Computed values

r²SCAN+rVV10 run on amorphous SiOCN with 11% H (modelled as Si40O40N18C10H14), reaction Si-O + HCl → Si-Cl + H-O of one molecule with one Si-O bond, at one 1.62 Å bond picked as typical, with the attacked Si bonded to 3 O and 1 N, and the leaving O to 2 Si at an angle of 120° to the bond (remark: the glass is a bond-switching model) finished: zero-point shift in the energy of the molecular precursor state at the bond (free gas and empty glass as reference) = 0.06 eV
r²SCAN+rVV10 run on hydrogenated amorphous carbon (a-C:H) with 36% H (modelled as C96H54), reaction C=C + NH3 → C(NH2)-CH of one molecule with one C=C bond, at one 1.35 Å bond picked for a low transition state and for a low product, with the attacked C bonded to 1 H and 2 C, and the double bond's other C to 1 H and 2 C at angles of 118° and 126° to the bond (remark: the glass is a bond-switching model) finished: zero-point shift in the energy of the molecular precursor state at the bond (free gas and empty glass as reference) = 0.06 eV, zero-point energy correction to the transition-state energy relative to the free gas and the empty glass = -0.01 eV, zero-point contribution to the energy of reaction (referenced to the isolated molecule and pristine glass) = 0.16 eV
r²SCAN+rVV10 run on amorphous CaMgSi2O6 network, reaction Si-O + NH3 → Si-NH2 + H-O of one molecule with one Si-O bond, at one 1.6 Å bond picked as typical, with the attacked Si bonded to 4 O, and the leaving O to 1 Si, 1 Mg and 1 Ca at angles of 118° and 144° to the bond (remark: a learned potential made the glass; other bonds change too) finished: zero-point shift in the energy of the molecular precursor state at the bond (free gas and empty glass as reference) = 0.17 eV, zero-point contribution to the energy of reaction (referenced to the isolated molecule and pristine glass) = 0.09 eV
r²SCAN+rVV10 run on amorphous TiSi2O6 network, reaction Si-O + H2O → Si-OH + H-O of one molecule with one Si-O bond, at one 1.61 Å bond picked as typical, with the attacked Si bonded to 4 O, and the leaving O to 1 Si and 1 Ti at an angle of 139° to the bond (remark: a learned potential made the glass; other bonds change too; counted from a lower form of the glass) finished: zero-point shift in the energy of the molecular precursor state at the bond (free gas and empty glass as reference) = 0.06 eV
r²SCAN+rVV10 run on hydrogenated amorphous silicon carbonitride (a-SiCN:H, 21 at.% H, Si46N32C26H28 cell), reaction Si-H + HBr → Si-Br + H2 of one molecule with one Si-H bond, at one 1.49 Å bond picked for a low product, with the attacked Si bonded to 1 H, 2 N and 1 C, and the leaving H to 1 Si (remark: the glass is a bond-switching model; this glass's gap and easiest reactions may be those of defects) finished: zero-point shift in the energy of the molecular precursor state at the bond (free gas and empty glass as reference) = 0.05 eV, zero-point energy correction to the transition-state energy relative to the free gas and the empty glass = 0.02 eV, ZPE-corrected minus uncorrected reaction energy (relative to the free gas and the empty glass, by-product released to the gas phase) = -0.09 eV
r²SCAN+rVV10 run on amorphous MgSiO3 network, reaction Mg-O + H2 → Mg-H + H-O of one molecule with one Mg-O bond, at one 2.02 Å bond picked for a low product, with the attacked Mg bonded to 5 O, and the leaving O to 1 Si and 2 Mg at angles of 91° and 137° to the bond (remark: a learned potential made the glass; other bonds change too; counted from a lower form of the glass) finished: zero-point shift in the energy of the molecular precursor state at the bond (free gas and empty glass as reference) = 0.12 eV, zero-point energy correction to the transition-state energy relative to the free gas and the empty glass = 0.14 eV, zero-point contribution to the energy of reaction (referenced to the isolated molecule and pristine glass) = 0.23 eV
r²SCAN+rVV10 run on CH2-bridged OSG (SiCOH) with CH2 at 25% of the bridging sites (modeled as Si32C16O48H32), reaction Si-C + H2S → Si-SH + H-C of one molecule with one Si-C bond, at one 1.84 Å bond picked as typical, with the attacked Si bonded to 3 O and 1 C, and the leaving C to 2 H and 2 Si at angles of 110°, 110° and 110° to the bond (remark: the glass is a bond-switching model) finished: zero-point shift in the energy of the molecular precursor state at the bond (free gas and empty glass as reference) = 0.03 eV, zero-point contribution to the energy of reaction (referenced to the isolated molecule and pristine glass) = 0.14 eV